r2SCAN+rVV10 run on YTl2P2S7 (C2/c) finished: electric field gradient (EFG) Vzz at yttrium nuclei = -5.15 ×10²¹ V/m², asymmetry parameter η of the Y EFG tensor = 0.21
r2SCAN+U+rVV10 run on VOI (Pmmn) finished: electric field gradient (EFG) Vzz at vanadium nuclei = 6.00 ×10²¹ V/m², asymmetry parameter η of the V EFG tensor = 0.65, magnitude of e²qQ/h at the V site = 7.55 MHz, highest-frequency V NQR line = 1.55 MHz, electric field gradient (EFG) Vzz at oxygen nuclei = 1.59 ×10²¹ V/m², asymmetry parameter η of the O EFG tensor = 0.59
r2SCAN+rVV10 run on ReK2OBr5 (I4mm) finished: electric field gradient (EFG) Vzz at potassium nuclei = 0.59 ×10²¹ V/m², asymmetry parameter η of the K EFG tensor = 0.08, magnitude of e²qQ/h at the K site = 0.856 MHz, highest-frequency K NQR line = 0.428 MHz, electric field gradient (EFG) Vzz at rhenium nuclei = 16.9 ×10²¹ V/m², asymmetry parameter η of the Re EFG tensor = 0.00
DFT-r2SCAN run on V6AlGe (Pm-3) finished: electric field gradient (EFG) Vzz at vanadium nuclei = -2.66 ×10²¹ V/m², asymmetry parameter η of the V EFG tensor = 0.97, magnitude of e²qQ/h at the V site = 3.34 MHz, highest-frequency V NQR line = 0.644 MHz, electric field gradient (EFG) Vzz at aluminum nuclei = 0.00 ×10²¹ V/m², electric field gradient (EFG) Vzz at germanium nuclei = 0.00 ×10²¹ V/m²